Formula	Space group	Case	Functional	Remark	Result
ZnInGaO4	R3m	La on Ga's site, ordered model, neutral, 1e20 defects/cm³	PBEsol (partly with r2SCAN force constants) + T-matrix and Boltzmann transport	the same calculation in r2SCAN missed its lab check; the real, disordered material conducts heat much less well	mean phonon-defect scattering rate (1 THz) 0.66 ns⁻¹; mean phonon-defect scattering rate (1.5 THz) 9.9 ns⁻¹
4H-carborundum	-	rhenium-on-carbon substitution, 4H, Re_C(k), q = +1, 2 unpaired spins, relaxed off-center, no phonon–carrier scattering, n_def = 1×10²⁰ cm⁻³	PBEsol (partly with r2SCAN force constants) + T-matrix and Boltzmann transport	the same calculation in r2SCAN missed its lab check on dopants that give free carriers; the defect's scattering is probably a little low; leaves out scattering by the defect's spin or reorientation; from a small supercell, whose images affect the defect strongly	mean phonon-defect scattering rate (2 THz) 7.4 ns⁻¹; mean phonon-defect scattering rate (3 THz) 330 ns⁻¹; mean phonon-defect scattering rate (4 THz) 420 ns⁻¹; mean phonon-defect scattering rate (6 THz) 84 ns⁻¹; mean phonon-defect scattering rate (8 THz) 170 ns⁻¹; mean phonon-defect scattering rate (12 THz) 160 ns⁻¹